First-principles data

When Ca$_{3}$Pt$_{2}$Zn$_{2}$As$_{4}$ (P$\bar{3}$m1) is calculated with r²SCAN, the EFG V$_{zz}$ (Zn) is 0.13 ×10²¹ V/m², the quadrupole asymmetry parameter for zinc is 0.00, the unsigned quadrupole coupling constant (QCC) of Zn is 0.375 MHz and the maximum zinc nuclear quadrupole resonance (NQR) frequency is 0.112 MHz.